Simulation summary

gaseous TaOCl, name: chlorooxotantalum by ωB97M-V//ωB97X-D3(BJ) (remark: not checked against measurements; a ground state's spin is unsure; spin-contaminated; lacks the spin-orbit correction; lacks much of the ion's spin-orbit lowering) -> electron affinity E(optimized neutral) − E(optimized anion) 1.77 eV
the aqueous cleavage of the Ge-Si bond of Ge(SiH3)2(OH)-SiH3 (a cluster model of SiGe) by F⁻ with NH4⁺, 3 further explicit waters, etchant at 1 mol/L, its parts already together, direct path with no adduct by r2SCAN-D4/SMD//B3LYP-D4 (remark: this method missed its lab check; no saddle was found, so a constrained structure stands in for it) -> relative Gibbs free energy of TS1 (Ge-F bond making, Ge-Si bond breaking, 25 °C, separated reactants = 0) 147.0 kJ mol⁻¹
HfF₄(1̄11), reaction HfCl3* + F* + HCl(g) → HfCl4* + HF(g) at a top Hf atom (originally bonded to 6 F), simulation cell with a 1.78 nm² cross-section parallel to the surface by r2SCAN+rVV10 (remark: not checked against measurements; a state may be metastable) -> ΔE of ligand uptake 0.86 eV
InAl₃As₄ in #215, Cr_Al center, alloy with ordered site occupancies by HSE06 (remark: less sure for a partly filled d or f shell; a charge may not be stable; this method missed its lab check) -> (+/0) defect level above the top of the valence band 0.08 eV, (+/0) defect level below the bottom of the conduction band 2.07 eV, (-/2-) defect level above the top of the valence band 2.01 eV, (-/2-) defect level below the bottom of the conduction band 0.14 eV
zincblende InP in #216, vacant P lattice site, q = +3 by HSE06 (partly with r2SCAN force constants) + T-matrix (remark: not checked against measurements; the defect's scattering is probably a little low; a charged defect's resonance can depend on the cell's size; a lower structure may have been missed; this charge state may not be the stable one) -> first (lowest) phonon-scattering resonance frequency, from phase shifts, whether sharp or broad 1.9 THz
AlH(CH₃)₂ adsorbed on the PF₃-precovered (3.3 nm⁻²), Al/Co-terminated CoAl(110) surface, 0.91 nm² of surface per periodic cell by r2SCAN+rVV10//rev-vdW-DF2 (remark: the same calculation in rev-vdW-DF2 missed its lab check on clean surfaces; a pose with a barely broken bond is lower; an adsorbed state may be short-lived; only a state on top of the layer, and a chemisorbed one may have been missed; it may split as it lands; the slab's lower magnetic state isn't used) -> surface binding energy of the adsorbate, Eb (negative if bound) -0.42 eV
polar orthorhombic Hf₀.₅Zr₀.₅O₂ (space group Pca2_1) with 3.12% of the cations replaced by Y and 3.12% by P, zero stress, one Hf₁₅Zr₁₅YPO₆₄ SQS supercell, best unconstrained minimum-energy path found for switching 32 f.u. by LDA (remark: not checked against measurements; its saddle is one of uniform reversal) -> ferroelectric switching barrier 16.6 meV per formula unit
beta-Ga2O3 in C2/m, Cl on O's site next to Fe on Ga's site, charge +1, spin 5/2, on the O site with 3 Ga at a mean 1.91 Å and the Ga site with 6 O at a mean 2.00 Å, about C1 symmetry by DD-PBE0 on HSE06 geometries -> spin population summed over all Cl atoms 0.06 electrons, spin population summed over all Fe atoms 4.29 electrons, spin population summed over all Ga atoms 0.03 electrons, spin population summed over all O atoms 0.62 electrons